DFT results

| Compound | Symmetry | Case | Theory | Remark | Surface energy per unit area [J/m2] |
|---|---|---|---|---|---|
| Hf3AlN | Cmcm, no. 63 | (110) surface, slab thickness = 12.6 Å | RPBE | doubtful: it includes the strain energy of another functional's geometry | 2.16 |
| AgCuSn | I4/mmm, no. 139 | (001) surface, slab thickness = 6.3 Å | PBEsol | - | 0.56 |